Relaxed structures from a DFT study of S substituting for Al at the coincidence interface of NiAl(110) with N-terminated wurtzite AlN(000-1)

They can include metastable forms and reference structures, such as a clean host or a free molecule. Learned potentials proposed many of the starting structures, and made any amorphous part.

A periodic cell (Al97N44Ni54S), relaxed in r2SCAN with the first 38 atoms held:
196
Lattice="0 8.0993 0 -11.4542 0 0 0.2327 -0.3445 24.4566" pbc="T T T"
N -10.831 3.317 20.547
N -6.683 7.758 20.545
N -9.78 0.406 20.621
N -1.451 1.138 20.65
N -4.585 1.871 20.622
N -7.696 2.583 20.568
N -2.509 4.079 20.589
N -5.62 4.825 20.615
N -8.712 5.543 20.612
N -0.382 6.274 20.596
N -3.549 7.023 20.559
Al -2.155 5.847 21.09
Al -3.206 0.655 21.216
Al -6.334 1.389 21.159
Al -9.443 2.183 21.192
Al -1.115 2.923 21.241
Al -10.458 5.036 21.162
Al -5.301 6.611 21.161
Al -0.059 -0.08 21.291
Al -4.247 3.633 21.283
Al -7.349 4.309 21.256
Al -8.4 7.311 21.261
Ni -6.362 7.704 23.45
Ni -9.267 3.592 23.529
Ni -3.523 7.71 23.565
Al -10.706 1.596 23.739
Al -7.821 1.606 23.709
Al -4.938 1.633 23.685
Al -2.098 1.623 23.724
Ni -6.432 3.643 23.675
Ni -0.684 3.629 23.657
Ni -3.584 3.658 23.727
Al -7.819 5.661 23.746
Ni -9.199 7.661 23.707
Ni -0.631 7.693 23.741
Al -10.674 5.668 23.791
Al -4.978 5.652 23.759
Al -2.094 5.662 23.805
Al -10.912 3.962 1.227
Al -8.072 3.963 1.23
Al -8.019 8.019 1.224
Al -5.204 8.033 1.184
Al -2.358 8.027 1.239
Ni -9.476 1.918 1.271
Ni -0.915 1.938 1.299
Ni -6.616 1.966 1.268
Ni -3.776 1.968 1.299
Al -5.206 3.975 1.27
Al -2.333 3.976 1.259
Ni -9.459 5.995 1.322
Ni -6.627 5.982 1.334
Ni -3.791 6.005 1.305
Ni -0.892 5.999 1.304
Al -10.908 8.016 1.267
Al -10.939 1.933 3.278
Al -8.054 1.93 3.277
Al -5.179 1.932 3.283
Al -2.337 1.931 3.303
Ni -9.498 3.956 3.261
Ni -6.617 3.96 3.311
Ni -3.753 3.957 3.325
Ni -0.915 3.952 3.288
Al -10.93 5.975 3.313
Al -8.055 5.977 3.322
Al -5.185 5.982 3.328
Al -2.335 5.983 3.318
Ni -9.487 8.004 3.282
Ni -6.606 8.009 3.251
Ni -3.772 8.008 3.268
Ni -0.914 8.005 3.284
Ni -9.535 1.902 5.246
Ni -6.582 1.907 5.248
Ni -3.739 1.92 5.323
Ni -0.928 1.913 5.324
Al -10.948 3.942 5.317
Al -8.078 3.939 5.293
Al -5.178 3.94 5.346
Ni -6.611 5.935 5.34
Ni -9.52 5.966 5.333
Al -10.933 7.987 5.313
Al -8.047 7.976 5.279
Al -5.183 7.979 5.331
Al -2.344 7.99 5.337
Al -2.316 3.944 5.385
Ni -3.742 5.956 5.36
Ni -0.914 5.983 5.355
Al -8.056 1.883 7.152
Al -10.939 1.919 7.323
Al -5.191 1.906 7.311
Ni -9.503 3.919 7.298
Ni -6.666 3.938 7.329
Al -8.076 5.989 7.33
Ni -9.496 7.963 7.288
Ni -6.637 7.963 7.312
Ni -0.887 7.986 7.342
Al -2.341 1.906 7.428
Ni -3.777 3.939 7.423
Al -10.921 5.915 7.395
Al -2.311 5.945 7.426
Al -5.2 5.969 7.382
Ni -3.739 7.982 7.405
Ni -0.882 3.911 7.459
Ni -9.374 1.848 9.092
Ni -6.74 1.991 9.146
Al -5.3 -0.107 9.341
Al -8.223 3.98 9.342
Al -10.796 7.942 9.342
Ni -0.777 1.834 9.432
Ni -10.774 3.83 9.448
Al -2.36 3.875 9.426
Al -5.34 3.997 9.377
Ni -9.459 5.994 9.362
Ni -6.74 6.011 9.357
Al -2.224 7.964 9.396
Ni -3.968 1.913 9.472
Ni -0.791 5.861 9.495
Ni -3.757 5.968 9.476
S -8.048 1.138 10.653
Al -8.178 6.98 11.115
Ni -3.724 -0.094 11.178
Ni -0.613 0.005 11.284
Al -5.771 2.022 11.328
Al -10.322 2.153 11.259
Ni -0.92 3.571 11.278
Ni -3.997 3.842 11.301
Ni -6.911 4.438 11.281
Al -10.685 5.36 11.282
Al -5.251 6.131 11.339
Al -2.248 5.89 11.399
Al -2.482 1.855 11.455
N -8.365 7.302 13.026
N -3.153 0.776 13.089
N -6.233 1.483 13.102
N -9.573 2.195 13.057
N -0.091 -0.029 13.184
N -1.167 2.937 13.205
N -7.358 4.371 13.168
N -10.489 5.186 13.154
N -5.275 6.584 13.188
N -4.213 3.672 13.273
N -2.156 5.893 13.276
Al -9.79 0.402 13.641
Al -7.747 2.622 13.604
Al -10.868 3.415 13.732
Al -8.71 5.567 13.701
Al -3.527 7.098 13.732
Al -6.637 7.813 13.66
Al -1.391 1.157 13.793
Al -4.53 1.929 13.796
Al -2.5 4.133 13.79
Al -5.624 4.803 13.765
Al -0.411 6.354 13.78
N -9.769 0.397 15.568
N -7.712 2.599 15.553
N -10.822 3.365 15.63
N -8.733 5.563 15.605
N -3.535 7.065 15.64
N -6.662 7.783 15.576
N -1.445 1.149 15.667
N -4.56 1.877 15.668
N -2.487 4.102 15.691
N -5.619 4.823 15.658
N -0.397 6.303 15.671
Al -0.05 -0.036 16.222
Al -6.331 1.434 16.182
Al -9.441 2.152 16.171
Al -1.112 2.914 16.233
Al -4.238 3.648 16.234
Al -7.37 4.357 16.181
Al -10.468 5.117 16.219
Al -2.153 5.864 16.227
Al -5.29 6.591 16.19
Al -8.401 7.32 16.181
Al -3.188 0.704 16.255
N -0.068 -0.015 18.123
N -3.195 0.725 18.143
N -6.326 1.45 18.087
N -9.446 2.17 18.078
N -1.121 2.918 18.122
N -4.252 3.66 18.128
N -7.37 4.383 18.093
N -10.473 5.127 18.117
N -2.156 5.876 18.131
N -5.295 6.606 18.094
N -8.416 7.336 18.086
Al -9.779 0.425 18.71
Al -1.445 1.167 18.736
Al -4.586 1.907 18.707
Al -7.707 2.628 18.667
Al -10.823 3.359 18.663
Al -2.505 4.103 18.691
Al -5.63 4.844 18.698
Al -8.725 5.579 18.699
Al -0.394 6.321 18.689
Al -3.55 7.06 18.669
Al -6.676 7.79 18.655

A periodic cell (Al97N44Ni54S), relaxed in r2SCAN with the first 38 atoms held:
196
Lattice="0 8.0993 0 -11.4542 0 0 0.2327 -0.3445 24.4566" pbc="T T T"
N -10.831 3.317 20.547
N -6.683 7.758 20.545
N -9.78 0.406 20.621
N -1.451 1.138 20.65
N -4.585 1.871 20.622
N -7.696 2.583 20.568
N -2.509 4.079 20.589
N -5.62 4.825 20.615
N -8.712 5.543 20.612
N -0.382 6.274 20.596
N -3.549 7.023 20.559
Al -2.155 5.847 21.09
Al -3.206 0.655 21.216
Al -6.334 1.389 21.159
Al -9.443 2.183 21.192
Al -1.115 2.923 21.241
Al -10.458 5.036 21.162
Al -5.301 6.611 21.161
Al -0.059 -0.08 21.291
Al -4.247 3.633 21.283
Al -7.349 4.309 21.256
Al -8.4 7.311 21.261
Ni -6.362 7.704 23.45
Ni -9.267 3.592 23.529
Ni -3.523 7.71 23.565
Al -10.706 1.596 23.739
Al -7.821 1.606 23.709
Al -4.938 1.633 23.685
Al -2.098 1.623 23.724
Ni -6.432 3.643 23.675
Ni -0.684 3.629 23.657
Ni -3.584 3.658 23.727
Al -7.819 5.661 23.746
Ni -9.199 7.661 23.707
Ni -0.631 7.693 23.741
Al -10.674 5.668 23.791
Al -4.978 5.652 23.759
Al -2.094 5.662 23.805
Al -10.91 3.959 1.221
Al -8.071 3.958 1.225
Al -8.019 8.017 1.223
Al -5.208 8.032 1.179
Al -2.359 8.028 1.232
Ni -9.474 1.915 1.276
Ni -0.911 1.937 1.302
Ni -6.618 1.962 1.274
Ni -3.78 1.967 1.3
Al -5.208 3.972 1.264
Al -2.334 3.973 1.254
Ni -9.457 5.989 1.313
Ni -6.629 5.976 1.327
Ni -3.794 6.005 1.297
Ni -0.891 5.997 1.296
Al -10.904 8.015 1.264
Ni -6.607 8.006 3.25
Al -10.929 1.929 3.284
Al -8.054 1.926 3.284
Al -5.188 1.929 3.287
Al -2.338 1.93 3.295
Ni -0.909 3.948 3.276
Ni -9.495 3.951 3.25
Ni -6.62 3.956 3.305
Ni -3.758 3.952 3.317
Al -10.929 5.973 3.297
Al -8.054 5.977 3.315
Al -5.184 5.981 3.312
Al -2.338 5.979 3.296
Ni -9.484 8.001 3.286
Ni -3.776 8.01 3.254
Ni -0.913 8.003 3.271
Ni -9.525 1.907 5.277
Ni -6.591 1.925 5.269
Ni -3.744 1.919 5.313
Ni -0.925 1.911 5.308
Al -10.949 3.94 5.306
Al -8.08 3.939 5.287
Al -5.176 3.935 5.338
Ni -6.592 5.941 5.312
Ni -3.737 5.948 5.332
Ni -9.525 5.973 5.305
Ni -0.928 5.981 5.316
Al -10.936 7.991 5.301
Al -8.04 7.98 5.285
Al -5.18 7.984 5.319
Al -2.349 7.99 5.313
Al -2.312 3.939 5.364
Al -8.058 1.888 7.196
Al -10.957 1.921 7.324
Al -5.183 1.898 7.325
Ni -9.516 3.916 7.296
Ni -6.659 3.916 7.325
Al -10.967 5.92 7.325
Al -8.058 5.946 7.259
Ni -6.621 7.946 7.339
Ni -9.493 7.958 7.308
Ni -0.913 7.995 7.309
Al -2.339 1.902 7.407
Ni -3.75 3.92 7.393
Ni -0.895 3.91 7.448
Al -5.166 5.948 7.351
Al -2.314 5.943 7.408
Ni -3.733 7.981 7.379
Ni -9.438 1.794 9.143
Ni -6.741 1.925 9.201
Ni -9.52 5.928 9.192
Al -5.233 -0.1 9.348
Al -5.285 3.932 9.346
Ni -6.65 5.916 9.292
Al -10.876 7.94 9.323
Al -8.05 -0.077 9.367
Ni -0.819 1.839 9.431
Al -8.229 3.845 9.355
Al -2.356 3.881 9.425
Al -2.232 7.957 9.38
Ni -3.884 1.904 9.467
Ni -10.788 3.809 9.451
Ni -0.79 5.858 9.496
Ni -3.747 5.966 9.481
S -8.148 6.246 10.911
Ni -3.687 -0.098 11.196
Ni -0.647 -0.077 11.29
Al -5.788 1.97 11.313
Al -10.326 2.1 11.261
Ni -0.907 3.588 11.272
Ni -4.001 3.837 11.307
Ni -6.837 4.352 11.262
Al -10.668 5.388 11.277
Al -2.226 5.891 11.409
Al -5.174 6.087 11.375
Al -2.465 1.878 11.51
N -9.553 2.186 13.01
N -3.156 0.771 13.094
N -6.248 1.47 13.071
N -10.48 5.188 13.132
N -0.097 -0.014 13.186
N -1.174 2.921 13.176
N -7.342 4.36 13.186
N -5.283 6.583 13.189
N -4.209 3.669 13.274
N -2.149 5.889 13.282
N -8.402 7.394 13.466
Al -7.742 2.612 13.609
Al -9.8 0.424 13.719
Al -10.852 3.416 13.708
Al -8.693 5.611 13.715
Al -3.532 7.093 13.745
Al -6.661 7.817 13.705
Al -1.396 1.149 13.815
Al -4.551 1.926 13.79
Al -2.497 4.13 13.797
Al -5.628 4.801 13.785
Al -0.395 6.362 13.783
N -9.832 0.448 15.642
N -7.713 2.584 15.562
N -10.833 3.37 15.609
N -8.738 5.519 15.639
N -3.526 7.061 15.647
N -6.6 7.79 15.635
N -1.461 1.155 15.678
N -4.562 1.884 15.662
N -2.483 4.102 15.691
N -5.612 4.822 15.673
N -0.394 6.309 15.675
Al -8.404 7.331 16.067
Al -6.325 1.434 16.206
Al -9.45 2.171 16.197
Al -1.11 2.916 16.236
Al -4.234 3.648 16.238
Al -7.37 4.348 16.19
Al -10.466 5.115 16.225
Al -2.145 5.864 16.229
Al -5.279 6.588 16.217
Al -0.07 -0.028 16.253
Al -3.2 0.706 16.258
N -0.082 -0.014 18.147
N -3.2 0.726 18.147
N -6.324 1.458 18.107
N -9.447 2.187 18.099
N -1.119 2.919 18.126
N -4.247 3.657 18.132
N -7.363 4.382 18.104
N -10.481 5.127 18.125
N -2.156 5.875 18.134
N -5.286 6.599 18.115
N -8.418 7.34 18.053
Al -6.686 7.787 18.636
Al -9.773 0.422 18.69
Al -1.45 1.169 18.738
Al -4.587 1.907 18.71
Al -7.706 2.634 18.673
Al -10.824 3.364 18.67
Al -2.503 4.103 18.69
Al -5.627 4.841 18.7
Al -8.723 5.591 18.676
Al -0.396 6.32 18.692
Al -3.548 7.059 18.671

A periodic cell (Al97N44Ni54S), relaxed in r2SCAN with the first 38 atoms held:
196
Lattice="0 8.0993 0 -11.4542 0 0 0.2327 -0.3445 24.4566" pbc="T T T"
N -10.831 3.317 20.547
N -6.683 7.758 20.545
N -9.78 0.406 20.621
N -1.451 1.138 20.65
N -4.585 1.871 20.622
N -7.696 2.583 20.568
N -2.509 4.079 20.589
N -5.62 4.825 20.615
N -8.712 5.543 20.612
N -0.382 6.274 20.596
N -3.549 7.023 20.559
Al -2.155 5.847 21.09
Al -3.206 0.655 21.216
Al -6.334 1.389 21.159
Al -9.443 2.183 21.192
Al -1.115 2.923 21.241
Al -10.458 5.036 21.162
Al -5.301 6.611 21.161
Al -0.059 -0.08 21.291
Al -4.247 3.633 21.283
Al -7.349 4.309 21.256
Al -8.4 7.311 21.261
Ni -6.362 7.704 23.45
Ni -9.267 3.592 23.529
Ni -3.523 7.71 23.565
Al -10.706 1.596 23.739
Al -7.821 1.606 23.709
Al -4.938 1.633 23.685
Al -2.098 1.623 23.724
Ni -6.432 3.643 23.675
Ni -0.684 3.629 23.657
Ni -3.584 3.658 23.727
Al -7.819 5.661 23.746
Ni -9.199 7.661 23.707
Ni -0.631 7.693 23.741
Al -10.674 5.668 23.791
Al -4.978 5.652 23.759
Al -2.094 5.662 23.805
Al -10.902 3.969 1.23
Al -8.069 3.97 1.236
Al -8.013 8.028 1.222
Al -5.2 8.042 1.185
Al -2.35 8.036 1.234
Ni -9.469 1.922 1.272
Ni -0.907 1.948 1.301
Ni -6.613 1.978 1.273
Ni -3.772 1.978 1.3
Al -5.205 3.984 1.27
Al -2.325 3.984 1.258
Ni -9.455 5.997 1.329
Ni -6.628 5.993 1.331
Ni -3.784 6.012 1.299
Ni -0.882 6.005 1.305
Al -10.904 8.024 1.268
Al -10.925 1.955 3.284
Al -8.042 1.953 3.284
Al -5.172 1.951 3.285
Al -2.331 1.953 3.303
Ni -9.492 3.973 3.288
Ni -6.613 3.987 3.321
Ni -3.741 3.978 3.317
Ni -0.894 3.971 3.282
Al -10.918 5.998 3.324
Al -8.056 6.001 3.328
Al -5.172 6.004 3.309
Al -2.314 6.001 3.315
Ni -9.48 8.035 3.277
Ni -6.601 8.024 3.253
Ni -3.749 8.028 3.257
Ni -0.908 8.027 3.288
Al -10.935 -0.072 5.304
Ni -6.564 1.931 5.264
Ni -9.514 1.952 5.259
Ni -3.736 1.951 5.334
Ni -0.917 1.955 5.31
Al -8.068 3.975 5.312
Al -5.158 3.964 5.332
Ni -6.584 5.965 5.31
Ni -3.722 5.992 5.333
Al -8.039 8.009 5.28
Al -5.147 8.017 5.296
Al -2.321 8.023 5.348
Al -10.912 3.981 5.36
Al -2.31 3.976 5.36
Ni -9.519 6.023 5.358
Ni -0.887 6.005 5.37
Al -8.013 1.916 7.174
Ni -9.518 -0.085 7.276
Al -10.973 1.985 7.302
Ni -6.605 4.003 7.272
Al -8.024 5.996 7.314
Ni -6.562 7.959 7.251
Ni -3.754 -0.041 7.394
Al -2.318 1.929 7.413
Al -5.238 1.964 7.393
Ni -9.386 3.938 7.397
Ni -3.762 3.949 7.407
Ni -0.942 3.976 7.406
Al -10.877 5.904 7.448
Al -5.155 5.995 7.359
Al -2.331 6.001 7.403
Ni -0.849 7.991 7.384
Ni -9.493 1.834 9.081
Al -7.982 0.061 9.188
Ni -7.045 2.389 9.332
Al -5.296 4.039 9.347
Al -2.23 -0.092 9.399
Al -5.244 0.002 9.355
Ni -10.894 3.935 9.385
Al -2.342 3.916 9.419
Ni -6.631 6.171 9.359
Al -10.741 7.879 9.412
Ni -0.761 1.829 9.471
Ni -3.822 1.948 9.453
Ni -9.259 5.846 9.451
Ni -0.89 5.936 9.461
Ni -3.77 6.027 9.473
S -8.805 3.611 10.136
Ni -3.714 -0.054 11.199
Ni -6.972 4.369 11.151
Ni -0.63 -0.152 11.295
Al -5.74 1.951 11.251
Al -10.424 2.094 11.255
Ni -0.941 3.628 11.293
Ni -3.996 3.838 11.301
Al -10.814 5.539 11.289
Al -8.062 6.622 11.31
Al -2.28 5.911 11.421
Al -5.224 6.095 11.357
Al -2.45 1.882 11.496
N -6.275 1.469 13.038
N -9.573 2.144 12.998
N -8.369 7.281 13.05
N -3.172 0.769 13.108
N -0.111 -0.045 13.207
N -1.199 2.904 13.183
N -7.383 4.389 13.155
N -10.52 5.176 13.15
N -5.292 6.579 13.197
N -4.241 3.668 13.27
N -2.183 5.881 13.304
Al -9.804 0.377 13.634
Al -7.761 2.624 13.556
Al -10.881 3.391 13.693
Al -8.746 5.537 13.744
Al -3.549 7.092 13.745
Al -6.644 7.813 13.664
Al -1.414 1.131 13.812
Al -4.569 1.923 13.771
Al -2.528 4.119 13.79
Al -5.655 4.799 13.76
Al -0.44 6.339 13.801
N -7.726 2.594 15.525
N -9.78 0.386 15.562
N -4.585 1.869 15.65
N -10.832 3.348 15.599
N -8.752 5.551 15.625
N -6.676 7.779 15.576
N -1.459 1.139 15.677
N -2.499 4.087 15.689
N -5.635 4.816 15.656
N -0.412 6.29 15.686
N -3.551 7.058 15.65
Al -0.06 -0.047 16.226
Al -6.348 1.43 16.178
Al -9.449 2.142 16.159
Al -1.121 2.904 16.231
Al -4.254 3.638 16.227
Al -7.38 4.344 16.182
Al -10.487 5.098 16.223
Al -2.17 5.853 16.23
Al -5.305 6.583 16.193
Al -8.413 7.315 16.186
Al -3.209 0.7 16.254
N -0.074 -0.02 18.125
N -3.206 0.724 18.142
N -6.336 1.447 18.084
N -9.452 2.166 18.069
N -1.124 2.914 18.119
N -4.26 3.654 18.123
N -7.377 4.376 18.093
N -10.481 5.117 18.117
N -2.166 5.87 18.133
N -5.304 6.601 18.095
N -8.424 7.331 18.087
Al -9.786 0.422 18.711
Al -1.453 1.163 18.735
Al -4.595 1.904 18.708
Al -7.715 2.624 18.669
Al -10.829 3.352 18.666
Al -2.512 4.098 18.691
Al -5.636 4.839 18.699
Al -8.732 5.573 18.699
Al -0.402 6.315 18.689
Al -3.558 7.057 18.669
Al -6.683 7.787 18.656

A periodic cell (Al97N44Ni54S), relaxed in r2SCAN with the first 38 atoms held:
196
Lattice="0 8.0993 0 -11.4542 0 0 0.2327 -0.3445 24.4566" pbc="T T T"
N -10.831 3.317 20.547
N -6.683 7.758 20.545
N -9.78 0.406 20.621
N -1.451 1.138 20.65
N -4.585 1.871 20.622
N -7.696 2.583 20.568
N -2.509 4.079 20.589
N -5.62 4.825 20.615
N -8.712 5.543 20.612
N -0.382 6.274 20.596
N -3.549 7.023 20.559
Al -2.155 5.847 21.09
Al -3.206 0.655 21.216
Al -6.334 1.389 21.159
Al -9.443 2.183 21.192
Al -1.115 2.923 21.241
Al -10.458 5.036 21.162
Al -5.301 6.611 21.161
Al -0.059 -0.08 21.291
Al -4.247 3.633 21.283
Al -7.349 4.309 21.256
Al -8.4 7.311 21.261
Ni -6.362 7.704 23.45
Ni -9.267 3.592 23.529
Ni -3.523 7.71 23.565
Al -10.706 1.596 23.739
Al -7.821 1.606 23.709
Al -4.938 1.633 23.685
Al -2.098 1.623 23.724
Ni -6.432 3.643 23.675
Ni -0.684 3.629 23.657
Ni -3.584 3.658 23.727
Al -7.819 5.661 23.746
Ni -9.199 7.661 23.707
Ni -0.631 7.693 23.741
Al -10.674 5.668 23.791
Al -4.978 5.652 23.759
Al -2.094 5.662 23.805
Al -10.91 3.979 1.22
Al -8.077 3.98 1.221
Al -8.025 8.039 1.223
Al -2.357 8.047 1.234
Al -5.211 8.051 1.18
Ni -9.479 1.936 1.271
Ni -6.624 1.985 1.269
Ni -3.78 1.988 1.297
Ni -0.911 1.957 1.298
Al -5.214 3.996 1.262
Al -2.334 3.993 1.252
Ni -9.461 6.012 1.32
Ni -6.639 6.003 1.328
Ni -3.794 6.024 1.296
Ni -0.889 6.015 1.296
Al -10.908 8.035 1.27
Ni -6.62 -0.039 3.249
Ni -3.773 -0.039 3.251
Al -10.935 1.979 3.286
Al -8.068 1.976 3.281
Al -5.193 1.981 3.276
Al -2.336 1.981 3.296
Ni -9.498 4.001 3.25
Ni -6.638 4.007 3.297
Ni -3.764 4.006 3.304
Ni -0.904 4 3.264
Al -10.93 6.025 3.307
Al -8.062 6.032 3.321
Al -5.198 6.035 3.306
Al -2.338 6.03 3.299
Ni -9.491 8.047 3.299
Ni -0.918 8.047 3.291
Ni -6.602 1.993 5.25
Al -10.947 -0.023 5.31
Al -8.053 -0.034 5.297
Al -5.186 -0.035 5.293
Al -2.353 -0.026 5.316
Ni -9.534 1.986 5.283
Ni -3.761 2.006 5.303
Ni -0.922 2.002 5.329
Al -10.943 4.026 5.302
Al -8.082 4.022 5.287
Al -5.196 4.02 5.316
Al -2.335 4.026 5.327
Ni -6.613 6.026 5.327
Ni -3.763 6.036 5.318
Ni -9.522 6.065 5.335
Ni -0.92 6.065 5.337
Al -8.042 2.003 7.196
Ni -9.543 -0.02 7.31
Ni -6.582 -0.043 7.303
Ni -3.772 -0.017 7.348
Ni -0.91 -0.003 7.33
Al -5.194 2.011 7.316
Ni -9.477 4.044 7.277
Ni -6.652 4.051 7.313
Ni -0.956 4.051 7.331
Al -8.073 6.073 7.318
Al -2.375 2.004 7.368
Al -10.963 2.065 7.385
Ni -3.794 4.045 7.365
Al -10.932 6.001 7.387
Al -5.194 6.059 7.366
Al -2.348 6.056 7.377
Al -8.022 0.071 9.247
Ni -9.312 1.988 9.172
Ni -6.693 2.094 9.211
Al -10.885 0.005 9.33
Ni -10.87 3.945 9.34
Al -2.297 -0.118 9.358
Al -5.245 0.001 9.375
Al -2.393 4.01 9.373
Al -8.2 4.075 9.374
Al -5.309 4.073 9.357
Ni -0.83 5.99 9.427
Ni -6.707 6.131 9.389
Ni -9.471 6.159 9.405
Ni -1.139 1.895 9.473
Ni -3.87 1.99 9.469
Ni -3.782 6.044 9.479
S -10.809 2.17 10.706
Ni -3.666 -0.031 11.211
Ni -0.97 3.716 11.212
Al -5.772 1.967 11.328
Ni -4.009 3.902 11.305
Ni -6.825 4.367 11.278
Al -10.779 5.518 11.288
Al -8.096 6.498 11.316
Ni -0.67 7.875 11.286
Al -2.245 5.919 11.421
Al -5.21 6.165 11.374
Al -2.533 1.997 11.636
N -8.352 7.227 13.038
N -3.16 0.761 13.12
N -6.243 1.446 13.089
N -1.22 2.877 13.11
N -10.507 5.137 13.132
N -0.085 -0.071 13.17
N -7.332 4.368 13.183
N -5.265 6.577 13.219
N -4.213 3.639 13.266
N -2.168 5.873 13.306
N -9.435 2.157 13.362
Al -9.769 0.396 13.619
Al -10.823 3.314 13.647
Al -7.71 2.611 13.675
Al -6.646 7.788 13.679
Al -1.371 1.107 13.801
Al -4.556 1.9 13.817
Al -2.498 4.11 13.803
Al -5.613 4.799 13.782
Al -8.733 5.495 13.762
Al -0.408 6.321 13.802
Al -3.528 7.086 13.763
N -9.772 0.328 15.586
N -7.643 2.595 15.622
N -10.859 3.354 15.6
N -8.734 5.521 15.639
N -6.663 7.764 15.594
N -1.436 1.128 15.667
N -4.557 1.857 15.681
N -2.489 4.076 15.693
N -5.603 4.814 15.671
N -0.403 6.278 15.685
N -3.531 7.052 15.662
Al -9.436 2.13 16.053
Al -0.038 -0.064 16.233
Al -6.319 1.41 16.219
Al -1.106 2.895 16.236
Al -4.236 3.63 16.246
Al -7.349 4.34 16.218
Al -10.483 5.078 16.222
Al -2.152 5.842 16.233
Al -5.286 6.58 16.204
Al -8.407 7.292 16.198
Al -3.177 0.691 16.263
N -9.446 2.161 18.04
N -0.071 -0.028 18.134
N -3.191 0.716 18.149
N -6.316 1.431 18.114
N -1.121 2.905 18.127
N -4.249 3.647 18.136
N -7.361 4.379 18.119
N -10.474 5.112 18.123
N -2.156 5.861 18.137
N -5.29 6.594 18.105
N -8.411 7.321 18.1
Al -9.776 0.426 18.693
Al -1.441 1.157 18.736
Al -4.582 1.895 18.713
Al -7.716 2.614 18.651
Al -10.814 3.339 18.65
Al -2.5 4.09 18.693
Al -5.625 4.835 18.705
Al -8.727 5.568 18.701
Al -0.392 6.308 18.688
Al -3.546 7.05 18.668
Al -6.675 7.775 18.661
